{"formula": "clean Si(001)-2x1 with its in-plane lattice constant changed by +3.0%", "case": "reaction Si2H6(g) → Si2H5* + H* (dissociative adsorption) at the two atoms of one dimer (bare Si and bare Si), periodic surface cell, 2.51 nm²", "xc": "r2SCAN+rVV10", "R(Si-Si) in the transition-state geometry, new bond [Å]": 2.88, "R(H-Si) in the transition-state geometry, new bond [Å]": 1.61, "d(Si–H) at the TS (bond cleaved) [Å]": 1.70, "minimum possible magnitude of the imaginary frequency at the saddle point [cm⁻¹]": 110}
{"formula": "Si0.5Ge0.5(001)-(2×1) with H background coverage around the reaction site, fully strained to Si (−2.0%)", "case": "reaction Si2H6(g) → SiH3* + SiH3* (dissociative adsorption; SiH3 goes to the Si atom and SiH3 to the Ge atom) at the two atoms of one dimer (bare Si and bare Ge), periodic surface cell, 2.36 nm²", "xc": "r2SCAN+rVV10", "remark": "one random arrangement of the alloy", "R(Si-Si) in the transition-state geometry, new bond [Å]": 2.50, "R(Si-Ge) in the transition-state geometry, new bond [Å]": 2.59, "TS bond length of the Si–Si bond that is cleaved [Å]": 2.49, "minimum possible magnitude of the imaginary frequency at the saddle point [cm⁻¹]": 163}
{"formula": "clean silicon (001) 2×1 surface with one gallium atom just beneath the site", "case": "reaction Si2H6(g) → Si2H5* + H* (dissociative adsorption) at the two atoms of one dimer (bare Si and bare Si), periodic surface cell, 2.36 nm²", "xc": "r2SCAN+rVV10", "R(Si-Si) in the transition-state geometry, new bond [Å]": 2.90, "R(H-Si) in the transition-state geometry, new bond [Å]": 1.61, "d(Si–H) at the TS (bond cleaved) [Å]": 1.69, "minimum possible magnitude of the imaginary frequency at the saddle point [cm⁻¹]": 134}